Calculated properties

With PET-OMAD-S (machine-learned potential), we obtain for PtCoOSe (R3m) a volume of 13.3 Å³/atom.